Computed values

Crystal	System	Theory	Remark	Transition level above valence band of GaAs (+1/0) [eV]
an As dangling bond (backed by two Ga and one As) with O in place of the As near the interface of Al2O3 on As-terminated GaAs(001)	1.2 Å into the GaAs from interface 2, the lower As-terminated (001) face of GaAs against Al2O3	TASK	one site in one model; one charge is only metastable; the defect moves or rebonds away from this site; a nearby site is lower; a lower state of another sort isn't counted; includes a wider rearrangement of the stack; the same calculation in HSE06 missed its lab check	-0.06